Calculated properties

crystal; symmetry; system; method; remark; result
Se1 Zn1; F-43m; V_Zn defect at the 30° Shockley partial with Zn core, Burgers vector 1/6⟨112⟩, line along ⟨110⟩, glide plane (111), core structure: glide set, unreconstructed, one defect per 16.0 Å of line; DFT (r2SCAN); "this method missed its lab check in Si; includes the potential of a charged line, which depends on the cell"; binding energy to the dislocation (positive if they attract, charge -2) 1.72 eV
the reaction N2H4* + I* → NH2NH* + HI* on N-terminated ε-TaN(10-11); -; -; rev-vdW-DF2; -; "N-H distance in the transition state (breaking bond) 2.14 Å; H-I distance in the transition state (forming bond) 1.68 Å; magnitude of the transition state's imaginary frequency (rigid slab) 202 cm-1; net Bader charge on the adsorbate in the transition state -0.49 e; zero-point correction to the forward barrier -0.20 eV"
Co replacing Cu at the Σ5 [001](310) symmetrical tilt boundary of fcc Cu; -; one Co atom per 0.20 nm² of GB area, tension normal to the GB at 0 K, lateral lattice parameters fixed, 40-site bicrystal, minimum width 3.6 Å, GB spacing 12 Å; DFT (PBEsol); not checked against measurements; change in the ideal tensile strength from the clean boundary's 10.9 %
a-InGaZnO (In:Ga:Zn = 5:1:3); -; "In atom (with a share of the trapped electrons; neighbours O at 2.12, 2.15, 2.17 and 2.21 Å; nearest metal In at 2.91 Å; 3.73 Å from the defect) at an O vacancy holding one H (charge -1; as H on metal; the missing O was bonded to 2 In and 2 Zn; nearest metals Zn at 1.7 Å, Zn at 2.0 Å, In at 2.3 Å, In at 2.4 Å and Ga at 3.5 Å)"; DFT (r2SCAN); "a learned potential made the glass; it may ionize in a larger cell; metals trap two of the electrons, and in HSE06 such forms are almost never as stable as charge +1"; gain of s electrons in the atom's sphere (relative to the same atom without the defect) 0.08
Al1 Sb1; F-43m; Cl substituting for Sb, zero net charge, vacancy-interstitial-type complex with chlorine off-center, concentration 1x10^20 cm^-3; PBEsol (partly with r²SCAN force constants) + T-matrix and Boltzmann transport; "the same calculation in r2SCAN missed its lab check; rough, as a distortion around the defect is nearly unstable"; "mean phonon-defect scattering rate (0.5 THz) 0.49 ns⁻¹; mean phonon-defect scattering rate (1 THz) 13 ns⁻¹; mean phonon-defect scattering rate (1.5 THz) 73 ns⁻¹; mean phonon-defect scattering rate (2 THz) 95 ns⁻¹; mean phonon-defect scattering rate (3 THz) 120 ns⁻¹"
2H-MoTe2; P63/mmc; Cu substituting for Mo; r²SCAN+rVV10; this charge state isn't settled; "Bader charge of the Cu atom (defect charge +2) 0.15 e; Bader charge of the Cu atom (defect charge +1) 0.15 e; Bader charge of the Cu atom (defect charge 0) 0.20 e; Bader charge of the Cu atom (defect charge -1) 0.20 e"
Re; P63/mmc; vacancy-mediated migration of Mn, on the Re sublattice, in a pair with one Re vacancy; DFT (r2SCAN); this method missed its lab check on differences between solutes; "activation energy of diffusion with equilibrium vacancies 4.79 eV; activation energy of diffusion at a fixed vacancy concentration 1.54 eV"
additional S atom in a-W2N; -; in one cell, at the most stable site, with nearby atoms W 2.37, W 2.40, W 2.44, W 2.54, W 2.55, N 2.61, N 2.63, W 2.71 Å away; DFT (r2SCAN); "a most stable site has a host atom moved to another place, and a lower one may have been missed; a learned potential made the glass"; "Bader charge of S -0.97 e; rough partial volume of S 13.1 Å³; largest displacement of a host atom (one of N) 2.50 Å"
the gas-phase dissociative electron attachment e⁻ + Ru(CO)2(tBu-dad) → Ru(CO)2 + tBu-dad⁻; -; tBu-dad: 1,4-di-tert-butyl-1,4-diazabutadiene; ωB97M-V//ωB97X-D3(BJ); "not checked against measurements; a ground state's spin is unsure"; thermochemical threshold energy at 0 K 2.59 eV
bare rutile SnO2(110); -; ordered monolayer of the phosphonic acid C10H6F17O3P (R-PO(OH)2 → RPO3H* + H*, R = 1H,1H,2H,2H-perfluorodecyl, H* on a surface anion); BEEF-vdW on rev-vdW-DF2 geometries; "not checked against measurements; sensitive to the slab's thickness; a small difference, which magnifies errors; at one density or more, a proton has passed between the heads, so the equation gives their average form; at one density or more, protons moved, so the layer isn't quite the equation's product"; reaction energy per added molecule (on going from 2.33 to 3.11 per nm², negative if favourable) -1.9 eV
alpha-quartz SiO2; -; missing O atom neighboring Mg substituting for Si, total magnetization (μB): 1 for q = -1, 0 for q = -2, metastable minimum for q = -2; DD-r²SCAN; such barriers missed their lab check, and real ones can be far lower; "classical capture barrier from the configuration-coordinate curves (electron capture at charge -1) 0.23 eV; Marcus capture barrier (electron capture at charge -1) 0.27 eV"
single Mg interstitial in a-C:H with 36% H content; -; EF − E_VBM = Eg/2; PBEsol on r²SCAN geometries; "not checked against measurements; the glass is a bond-switching model; no lower charge was tried"; most stable charge state 0.00 e
amorphous indium gallium oxide with an atomic In:Ga ratio of 1:5; -; "O atom (of a hydroxyl; neighbours Ga at 1.96 Å (which has 5 O), In at 2.13 Å (6 O); H at 0.989 Å; 0.99 Å from the defect) at interstitial H (charge +1; as a hydroxyl; nearest metals Ga at 2.5 Å, Ga at 2.6 Å, In at 2.7 Å, Ga at 3.2 Å and Ga at 3.4 Å), spectrum broadened by 1 eV, photon energies calibrated using the experimental ZnO peak"; r²SCAN with a full core hole; "not checked against measurements; a learned potential made the glass; includes a lasting rearrangement of the glass"; "peak cross-section of the O K-edge absorption (1st of 2 peaks) 0.87 Mb; peak cross-section of the O K-edge absorption (2nd of 2 peaks) 1.17 Mb"
reaction Zr(C2H5)CpCl2* + H* → ZrCpCl2* + C2H6* on Al-terminated D023-ZrAl3(110); -; -; harmonic transition-state theory on rev-vdW-DF2; "this method missed its lab check on barriers; a bond is so stretched that an adsorbate may be little more than its pieces; the barrier may be far too high, as the path may not begin at the reactant's lowest pose; the path may not begin at the reactant's pose"; "log10 of the forward rate constant in s⁻¹ (200 °C, per site at unit coverages) 5.2; log10 of the forward rate constant in s⁻¹ (300 °C, per site at unit coverages) 6.5; log10 of the forward rate constant in s⁻¹ (400 °C, per site at unit coverages) 7.5"
Ga1 In1 O4 Zn1; P2/m; missing Ga atom neighboring a Zn-on-Ga antisite, ordered cation arrangement, net magnetization 0 μB (q = -2), 1 μB (q = -3), local-minimum rather than ground-state structure for q = -2; DD-r²SCAN; "one charge is never the lowest (negative U); may be a broken-symmetry spin state; the pair isn't bound at some charges; the carrier's state changes on the way, so the curve is extrapolated; the carrier changes its orbital on the way; such barriers missed their lab check, and real ones can be far lower"; Marcus capture barrier (electron capture at charge -2) 0.10 eV
Nb3Al; Pm-3n; randomly placed Al vacancies, 6.2 per 100 lattice sites, or 25% of the Al sites; DFT (PBEsol); "the lattice partly rebuilt itself on relaxing; not fully relaxed"; "shortest distance from Al to the nearest Al 4.12 Å; shortest distance from Al to the nearest Nb 2.67 Å; shortest distance from Nb to the nearest Nb 2.41 Å"